Computed values

With DFT (PBEsol), we obtain for Au4PdSn in C2/m (+0.75% biaxial strain in the (010) plane) a min. optical phonon freq. at Γ (imag. as negative) of 49.05 1/cm.
Calculations on CGe3 in Imm2 with r2SCAN meta-GGA yield a min. optical phonon freq. at Γ (imag. as negative) of 34.12 1/cm.